According to DFT-LDA, ZrSi2GeO8 (P-1) has a calculated smallest direct gap of 2.474 eV.